{"compound": "zinc gallium oxide ZnGa2O4", "space_group": "Imma", "method": "DFT-r2SCAN", "mean Bader charge (Zn) [e]": 1.37, "mean Bader charge (Ga) [e]": 1.97, "mean Bader charge (O) [e]": -1.33}
{"compound": "silver gold gallium telluride AgAu2GaTe4", "space_group": "I-42m", "method": "r2SCAN+rVV10", "reflectance (450 nm) [%]": 23, "reflectance (550 nm) [%]": 18, "reflectance (633 nm) [%]": 13, "reflectance (650 nm) [%]": 13}
{"compound": "NaRh2(P2O7)2", "space_group": "P-1", "method": "DFT-r2SCAN", "plasma frequency [eV]": 0.73, "rms Fermi velocity [×10⁵ m/s]": 0.87, "resistivity times mean free path [×10⁻¹⁶ Ω m²]": 88.3, "lowest plasma frequency [eV]": 0.46, "highest plasma frequency [eV]": 0.95, "resistivity times mean free path along best axis [×10⁻¹⁶ Ω m²]": 57.0}
{"compound": "Ba-Pt-In compound BaPt3In2", "space_group": "P6/mmm", "method": "DFT-r2SCAN", "mean Bader charge (Ba) [e]": 1.32, "mean Bader charge (Pt) [e]": -0.85, "mean Bader charge (In) [e]": 0.62}
{"compound": "chromium cobalt ruthenium germanide CrCoRuGe", "space_group": "F-43m", "method": "DFT-r2SCAN", "nearest neighbours (Co–Ge) [Å]": 2.53, "nearest neighbours (Cr–Co) [Å]": 2.53, "nearest neighbours (Cr–Ru) [Å]": 2.53}
{"compound": "barium silver selenide BaAgSe2", "space_group": "P4/mmm", "method": "r2SCAN+rVV10", "volume [Å³ per atom]": 28.9}
{"compound": "Rh4GeAs3", "space_group": "Pm", "method": "DFT-r2SCAN", "formation energy [eV per atom]": -0.57}
{"compound": "potassium scandium protactinium sulfide K3Sc3PaS8", "space_group": "R-3m", "method": "DFT-HSE06", "calculated band gap [eV]": 1.43}
{"compound": "rubidium potassium lanthanum bromide Rb2KLaBr6", "space_group": "P21/c", "method": "r2SCAN+rVV10", "hole mass (normal to the ab plane) [m_e]": 6.4, "hole mass (along b) [m_e]": 24, "hole mass (along a) [m_e]": 34}
{"compound": "La6Ag5Ga", "space_group": "Immm", "method": "DFT-r2SCAN", "absorption of a small sphere in water (400 to 700 nm) [μm²/μm³]": 25, "absorption of a small sphere in water (700 to 1350 nm) [μm²/μm³]": 6.5}
{"compound": "ZnAl2Te4", "space_group": "Fd-3m", "method": "r2SCAN+rVV10 shifted to the HSE06 gap", "refractive index at long wavelengths": 3.08, "electronic permittivity": 9.51, "refractive index at 589 nm": 3.46, "onset of direct absorption at 1 per μm [eV]": 1.65, "calculated onset above band gap [eV]": 0.48, "onset of direct absorption at 10 per μm [eV]": 2.85}
{"compound": "CaMg2Cu4", "space_group": "I4/mmm", "method": "DFT-r2SCAN", "mean Bader basin volume (Ca) [Å³]": 13.7, "mean Bader basin volume (Mg) [Å³]": 6.5, "mean Bader basin volume (Cu) [Å³]": 22.8}